{"compound": "TiNbO3N", "space_group": "No. 4", "method": "DD-RSH-CAM with spin-orbit coupling", "calculated band gap [eV]": 3.44}
{"compound": "PtSnS", "space_group": "No. 29", "method": "TASK", "calculated excess of the least direct gap over the band gap in TASK [eV]": 0.13}
{"compound": "InSb2Se4I", "space_group": "No. 12", "method": "DFT-r2SCAN", "shear modulus [GPa]": 15, "Young's modulus [GPa]": 38}
{"compound": "Li2PdH3", "space_group": "C2/m", "system": "spin-orbit: if heavy", "method": "isotropic Eliashberg theory in r²SCAN", "superconducting temperature by isotropic Eliashberg theory [K]": 0.0}